Calculated properties

Formula & Case & Method & Remark & Distance of closest approach (at 300 eV) [Å] & Distance of closest approach (at 1000 eV) [Å] & Distance of closest approach (at 3000 eV) [Å] \\
\hline
an isolated pair of neutral Os and Tl atoms & lowest electronic state found, head-on collision, by centre-of-mass energy & scalar-relativistic r²SCAN & not checked against measurements & 1.035 & 0.788 & 0.594 \\